DFT results

Compound & Symmetry & Functional & Electronic density of states near the Fermi level (within about 0.2 eV) [states/eV per atom] & Mean Fermi velocity ⟨v_F⟩ [10⁵ m/s] & Spin polarization ratio near the Fermi energy [%] & Maximum site-projected spin moment [μB] \\
\hline
FeOsRhGe & F-43m, No. 216 & r²SCAN & 0.443 & 3.192 & -39.80 & 3.265 \\